Computed values

compound	symmetry	system	method	result
ThRu2Si2	I4/mmm	(001) surface	DFT (r2SCAN)	work function Φ 2.36 eV
hafnium zirconium nitride Hf4Zr4N5	Pmm2	-	DFT (r2SCAN)	density 10.04 g/cm3; E_hull (compound itself excluded from the hull) 55 meV atom⁻¹; E_coh 7.05 eV/atom; density of states at the Fermi energy 0.41 per eV per atom
indium telluride In5Te6	C2/m	(131) surface plane	r²SCAN+rVV10	surface energy per unit area 0.36 J/m2
lead aluminum bromide PbAl2Br8	C2/m	-	hybrid DFT (HSE06)	computed E_g 4.44 eV
RaCo2(PO4)2	P-3	-	r²SCAN+U	density 4.30 g/cm3; E_hull (compound itself excluded from the hull) 27 meV atom⁻¹
SrPdTeO6	P312	-	DFT (r2SCAN)	optical dielectric constant calculated with r2SCAN 4.46
TiSiO4	I41/amd	-	Boltzmann equation in r²SCAN	Wigner coherence term as a fraction of the total lattice thermal conductivity at 300 K (r2SCAN, Boltzmann transport) 8.82 %; lattice thermal conductivity anisotropy κ_max/κ_min at 300 K (r2SCAN) 1.19; lattice thermal conductivity along the least conductive direction at 300 K (r2SCAN) 7.95 W/m·K; r2SCAN average phonon linewidth-to-frequency ratio at 300 K 2.0 %; directionally averaged lattice thermal conductivity κ_L at 300 K from the r2SCAN phonon BTE 8.94 W/m·K
Ba4SbCl5	Immm	-	HSEsol, of the electrons alone, at long wavelengths	optical anisotropy Δn 0.165; index of refraction (n) 1.921
intermetallic SmAg2Zn3(21-30) surface	P6/mmm	-	DFT (r2SCAN)	surface energy per unit area 1.19 J/m2
Ba2CuO2I	P2_1/m	-	r²SCAN+U+rVV10	modulus of rigidity (G) 12 GPa; E 33 GPa
intermetallic CaZn10Al2	Fmmm	-	DFT (r2SCAN)	300 K resistivity of 8-nm-wide square nanowires from r2SCAN, corrected for spin-orbit interaction where applicable 23.8 micro-ohm cm; Drude relaxation time at 300 K (r2SCAN, with any spin-orbit correction) 9.7 fs; phonon-limited resistivity at 77 K from the Ziman formula (r2SCAN, including any spin-orbit correction) 3.17 micro-ohm cm; r2SCAN plasma energy including any spin-orbit correction 5.49 eV; relative increase in electron-phonon resistivity with temperature at 300 K in r²SCAN (spin-orbit correction included, if any) 0.354 % per K; resistivity anisotropy ρ_max/ρ_min (r2SCAN, with any spin-orbit correction) 1.64
intermetallic BaSr2Zn4	Immm	-	DFT (r2SCAN)	phonon-limited electrical resistivity at 300 K in the lowest-resistivity direction 43.38 micro-ohm cm